DFT results

Compound; Case; Functional; Remark; Result
amorphous In-Ga-Zn-O (In:Ga:Zn = 4:1:1); In atom (bonded to 6 O at 2.11 to 2.47 Å), no defects, quench #7; r2SCAN with semicore states; "such values missed their lab check, which had only other elements; a learned potential made the glass"; quadrupole coupling constant C_Q of ¹¹⁵In 193 MHz
amorphous In-Zn oxide (In:Zn = 5:1); "In atom (bonded to 6 O; 2.74 Å from the defect) at an O vacancy holding one H (charge +1; as H on metal; the missing O was bonded to 4 In; nearest metals In at 2.0 Å, In at 2.4 Å, In at 2.5 Å, In at 2.7 Å and Zn at 3.1 Å)"; LAK on r2SCAN geometries; "such values missed their lab check, which had only other elements; a learned potential made the glass"; quadrupole coupling constant C_Q of ¹¹⁵In 260 MHz
amorphous In-Ga mixed oxide with a molar In-to-Ga ratio of 1:1; "In atom (bonded to 5 O and 1 H; to 6 O without the defect; 2.26 Å from the defect) at an O vacancy holding one H (charge +1; as H on metal; the missing O was bonded to 3 In and 1 Ga; nearest metals Ga at 1.9 Å, In at 2.3 Å, In at 2.6 Å, In at 2.7 Å and Ga at 3.6 Å)"; DFT-r2SCAN; "such values missed their lab check, which had only other elements; a learned potential made the glass"; "quadrupole coupling constant C_Q of ¹¹⁵In 190 MHz; asymmetry η_Q of the quadrupole coupling tensor 0.50"
amorphous In-Zn mixed oxide with a molar In-to-Zn ratio of 2:1; In atom (bonded to 5 O at 2.06 to 2.24 Å) (the higher in coupling of 2 such), no defects, quench #8; LAK on r2SCAN geometries; "such values missed their lab check, which had only other elements; a learned potential made the glass"; quadrupole coupling constant C_Q of ¹¹⁵In 96 MHz
amorphous In-Ga-Zn-O (In:Ga:Zn = 5:1:3); "In atom (bonded to 5 O; 2.64 Å from the defect) at an O vacancy holding two H (charge +2; as one H on metal and a hydroxyl; the missing O was bonded to 2 In and 2 Zn; nearest metals In at 1.9 Å, Zn at 2.1 Å, Zn at 2.2 Å, In at 2.6 Å and Zn at 3.7 Å)"; HSE06 on r2SCAN geometries; "such values missed their lab check, which had only other elements; a learned potential made the glass"; quadrupole coupling constant C_Q of ¹¹⁵In 213 MHz
amorphous In-Zn oxide (In:Zn = 1:1); "In atom (bonded to 6 O; 3.34 Å from the defect) at interstitial H (charge -1; as a hydroxyl; nearest metals In at 2.5 Å, In at 2.5 Å, In at 2.7 Å, Zn at 2.8 Å and In at 2.9 Å)"; LAK on r2SCAN geometries; "such values missed their lab check, which had only other elements; a learned potential made the glass; it may ionize in a larger cell; metals trap two of the electrons, and in HSE06 such forms are almost never as stable as charge +1"; quadrupole coupling constant C_Q of ¹¹⁵In 147 MHz
amorphous In-Ga-Zn-O (In:Ga:Zn = 5:1:6); "In atom (bonded to 5 O and 1 H; to 5 O without the defect; 2.42 Å from the defect) at an O vacancy with one H 2.4 Å away (charge -1; as H on metal; the missing O was bonded to 1 In and 2 Zn; the metals nearest to the vacant site are Zn at 1.5 Å, Zn at 1.6 Å, In at 2.4 Å, Zn at 2.8 Å and Zn at 2.9 Å)"; HSE06 on r2SCAN geometries; "such values missed their lab check, which had only other elements; a learned potential made the glass; it may ionize in a larger cell; metals trap two of the electrons, and in HSE06 such forms are almost never as stable as charge +1"; quadrupole coupling constant C_Q of ¹¹⁵In -170 MHz
amorphous In-Ga oxide (In:Ga = 2:1); "In atom (bonded to 6 O; 3.84 Å from the defect) at an O vacancy holding two H (charge +2; as one H on metal and a hydroxyl; the missing O was bonded to 4 In; nearest metals In at 2.1 Å, In at 2.2 Å, In at 2.5 Å, In at 2.6 Å and Ga at 3.6 Å)"; LAK on r2SCAN geometries; "such values missed their lab check, which had only other elements; a learned potential made the glass"; quadrupole coupling constant C_Q of ¹¹⁵In -109 MHz
amorphous In-Ga-Zn-O (In:Ga:Zn = 10:1:1); "In atom (neighbours O at 2.10, 2.18, 2.21, 2.25 and 2.43 Å; H at 1.83 Å; nearest metal Zn at 3.14 Å; 1.83 Å from the defect) at an O vacancy holding two H (charge 0; as two H on metals; the missing O was bonded to 2 Ga and 1 Zn; nearest metals Ga at 1.6 Å, Ga at 2.1 Å, Zn at 2.1 Å, Ga at 3.2 Å and In at 3.5 Å)"; DFT-r2SCAN; "such values missed their lab check, which had only other elements; a learned potential made the glass; includes a lasting rearrangement of the glass"; "quadrupole coupling constant C_Q of ¹¹⁵In 152 MHz; asymmetry η_Q of the quadrupole coupling tensor 0.64"
amorphous In-Zn oxide (In:Zn = 1:3); In atom (bonded to 5 O at 2.11 to 2.19 Å), defect-free, quenched sample 6; r2SCAN with semicore states; "such values missed their lab check, which had only other elements; a learned potential made the glass"; quadrupole coupling constant C_Q of ¹¹⁵In 243 MHz
amorphous In-Ga-Zn-O (In:Ga:Zn = 2:1:3); "In atom (bonded to 6 O; 3.71 Å from the defect) at an O vacancy holding two H (charge 0; as two H on metals; the missing O was bonded to 2 In and 2 Zn; nearest metals In at 2.2 Å, In at 2.2 Å, Zn at 2.4 Å, Zn at 3.1 Å and Zn at 3.1 Å)"; HSE06 on r2SCAN geometries; "such values missed their lab check, which had only other elements; a learned potential made the glass; the sign means little, as η is near 1"; quadrupole coupling constant C_Q of ¹¹⁵In -240 MHz
amorphous In-Ga-Zn-O (In:Ga:Zn = 2:1:2); In atom (bonded to 5 O at 2.08 to 2.22 Å), no defects, quench #5; r2SCAN with semicore states; "such values missed their lab check, which had only other elements; a learned potential made the glass"; quadrupole coupling constant C_Q of ¹¹⁵In 183 MHz
amorphous In-Ga-Zn-O (In:Ga:Zn = 3:2:1); "In atom (bonded to 5 O; 2.85 Å from the defect) at interstitial H (charge +1; as a hydroxyl; nearest metals In at 2.5 Å, Zn at 2.5 Å, Zn at 2.8 Å, In at 2.9 Å and In at 3.0 Å)"; HSE06 on r2SCAN geometries; "such values missed their lab check, which had only other elements; a learned potential made the glass"; quadrupole coupling constant C_Q of ¹¹⁵In -345 MHz
amorphous In-Ga-Zn-O (In:Ga:Zn = 1:2:1); "In atom (bonded to 5 O; 2.76 Å from the defect) at interstitial H (charge -1; as a hydroxyl; nearest metals Zn at 2.3 Å, Ga at 2.6 Å, In at 2.7 Å, In at 2.7 Å and In at 2.8 Å)"; HSE06 on r2SCAN geometries; "such values missed their lab check, which had only other elements; a learned potential made the glass; metals trap two of the electrons, and in HSE06 such forms are almost never as stable as charge +1; includes a lasting rearrangement of the glass; the sign means little, as η is near 1"; quadrupole coupling constant C_Q of ¹¹⁵In -271 MHz
amorphous InGaZnO4 of low density (5.24 g/cm³); "In atom (bonded to 5 O; to 6 O without the defect; 3.37 Å from the defect) at an O vacancy with one H 3.9 Å away (charge -1; as H on metal; the missing O was bonded to 2 In and 1 Ga; the metals nearest to the vacant site are In at 1.6 Å, In at 2.0 Å, In at 2.9 Å, In at 3.5 Å and Ga at 3.5 Å)"; DFT-r2SCAN; "such values missed their lab check, which had only other elements; a learned potential made the glass; metals trap two of the electrons, and in HSE06 such forms are almost never as stable as charge +1"; "quadrupole coupling constant C_Q of ¹¹⁵In 282 MHz; asymmetry η_Q of the quadrupole coupling tensor 0.69"
amorphous In-Ga-Zn-O (In:Ga:Zn = 3:1:1); "In atom (bonded to 6 O; 3.97 Å from the defect) at an O vacancy (charge 0; the missing O was bonded to 1 In and 2 Ga; nearest metals In at 1.5 Å, Ga at 1.6 Å, Ga at 2.4 Å, Zn at 2.7 Å and In at 3.4 Å)"; HSE06 on r2SCAN geometries; "such values missed their lab check, which had only other elements; a learned potential made the glass"; quadrupole coupling constant C_Q of ¹¹⁵In 106 MHz